DFT results

According to r2SCAN, trigonal CdCo2Ge2 (space group P-3m1) has a density of states within about 0.2 eV of the Fermi level of 0.805 states/eV per atom.
At the M06-HF level, Cd6S5Se (space group C222) shows a theoretical smallest direct gap of 6.567 eV.
According to HSE06, Mg4AuTl (space group I422) has a volume of 22.5 Å³ per atom.
According to B1WC, cubic AlCoVLi (space group F-43m) (+1.2% biaxial strain in the (001) plane) has a theoretical band gap of 0.92 eV.
At the TM level, rhombohedral GaTlCl6 (space group R-3) shows a theoretical band gap of 1.43 eV.
According to HSE06, cubic NbRb3Se4 (space group I-43m) has a theoretical band gap of 2.70 eV.
At the r2SCAN+rVV10 level, PbSbO2Br (space group P21/m) shows a volume of 22.2 Å³ per atom.
According to HSE06, tetragonal Ta2ScLuO8 (space group I-4m2) has a volume of 13.6 Å³ per atom.